Calculated properties

Task: estimate the MACE-MPA-0 (machine-learned potential) result for Sc3S2 in R-3m (remark: without LO-TO splitting).
Answer: ω_max(Γ) 309 cm-1

Task: estimate the MACE-MPA-0 (machine-learned potential) result for tetragonal SnInAu₄Sb₂ in I4/mmm, No. 139 (remark: without LO-TO splitting).
Answer: ω_max(Γ) 115 cm-1

Q: What does MACE-MPA-0 (machine-learned potential) give for MgZrZn2 in P4/mmm (remark: without LO-TO splitting)?
A: The ω_max(Γ) is 219 cm-1.

Task: estimate the MACE-MPA-0 (machine-learned potential) result for tetragonal Al₅Ni₄Ru in P4/m, No. 83 (remark: without LO-TO splitting).
Answer: ω_max(Γ) 371 cm-1

Q: What does MACE-MPA-0 (machine-learned potential) give for tetragonal ScBa₂O₄ in I4/mmm, No. 139 (remark: without LO-TO splitting)?
A: The ω_max(Γ) is 421 cm-1.

Q: What does MACE-MPA-0 (machine-learned potential) give for monoclinic Sr₅Si₄ in C2/m, No. 12 (remark: without LO-TO splitting)?
A: The ω_max(Γ) is 291 cm-1.

Q: What does PBEsol give for tetragonal Al₄Ir₅Hf in P4/mmm, No. 123 (remark: without LO-TO splitting)?
A: The ω_max(Γ) is 448 cm-1.

Task: estimate the PBEsol result for tetragonal Al₃Rh₂Ir in P4/mmm, No. 123 (remark: without LO-TO splitting).
Answer: ω_max(Γ) 414 cm-1

Task: estimate the PBEsol result for tetragonal InMnTi₂ in P4/mmm, No. 123 (remark: without LO-TO splitting).
Answer: ω_max(Γ) 299 cm-1

Task: estimate the PET-OMat-S (machine-learned potential) result for tetragonal AlPtCoIr in P4mm, No. 99 (remark: without LO-TO splitting).
Answer: ω_max(Γ) 333 cm-1

Q: What does PBEsol give for BaIr2PdGa4 in R-3m (remark: without LO-TO splitting)?
A: The ω_max(Γ) is 215 cm-1.

Q: What does SevenNet-0 (machine-learned potential) give for tetragonal AlCu₅Co in I4mm, No. 107 (remark: without LO-TO splitting)?
A: The ω_max(Γ) is 327 cm-1.

Q: What does MACE-MPA-0 (machine-learned potential) give for tetragonal Al₂Ag₂La in I4/mmm, No. 139 (remark: without LO-TO splitting)?
A: The ω_max(Γ) is 296 cm-1.

Q: What does PET-OMAD-S (machine-learned potential) give for tetragonal ZnAgY₄ in P4/mmm, No. 123 (remark: without LO-TO splitting)?
A: The ω_max(Γ) is 143 cm-1.

Task: estimate the PET-OMat-S (machine-learned potential) result for hexagonal CrHfP in P6̄2m, No. 189 (remark: without LO-TO splitting).
Answer: ω_max(Γ) 392 cm-1

Q: What does PET-OMat-S (machine-learned potential) give for tetragonal Ir₅Cr in P4/mmm, No. 123 (remark: without LO-TO splitting)?
A: The ω_max(Γ) is 257 cm-1.